Calculated properties

When cadmium selenide (#136) ((100) biaxial strain, ε = +3%) is calculated with PBEsol (remark: doubtful: two programs disagree under PBEsol), the energy relative to the unstrained structure is 7.114 meV/atom. We ran r2SCAN on Hf6SnBi2 (#190) and found that its computed band gap is 0.0 eV.